Calculated properties

[GGA-PBEsol] single Au atom adsorbed on Ru(0001) (remark: the same calculation in r2SCAN+rVV10 missed its lab check on metal adatoms): atomic adsorption energy with respect to the isolated atom (negative means binding) = -3.680 eV
[r²SCAN] amorphous InGaZnO4, O atom (neighbours Ga at 1.84 Å (which has 4 O), Zn at 1.86 Å (4 O), In at 2.21 Å (6 O); 2.34 Å from the defect) at an O vacancy holding one H (charge +1; as H on metal; the missing O was bonded to 1 In and 2 Ga; nearest metals Ga at 1.9 Å, Ga at 2.1 Å, In at 2.3 Å, Zn at 2.8 Å and Zn at 3.1 Å) (remark: not checked against measurements; a learned potential made the glass; includes a lasting rearrangement of the glass; without the cell's charged background, about 0.2 eV higher per unit of positive charge; with the core hole its sign may differ): initial-state ΔBE(O 1s) vs. the O mean in the defect-free film = -0.07 eV, ΔEB(O 1s, initial state) with respect to the same site in the defect-free cell = 0.66 eV
[RPBE] Co (Fm-3m), N–vacancy complex, ferromagnetic state, N–Co coordination number 5: Bader charge on N = -1.03 e, N Bader volume = 8.7 Å³, magnetic moment on the N atom = 0.06 Bohr magnetons, defect-induced change in the total magnetic moment = -4.3 Bohr magnetons
[rev-vdW-DF2] the reaction Rh(EtCp)(chd)* → Rh(cyclo[C(CHCH3)CHCHCHCH])(chd)* + H* on Rh(111), chd: 1,3-cyclohexadiene (remark: this method missed its lab check): intrinsic activation energy of the surface step, from the adsorbed reactant = 0.36 eV, transition-state level on the energy profile, with the gas-phase reactant as zero = -1.14 eV